Computed values

Hf₃V₂C₂N₃ in R3m
functional: DFT-r2SCAN
density of electronic states g(E) within roughly 0.2 eV on either side of the Fermi level: 0.366 states/eV per atom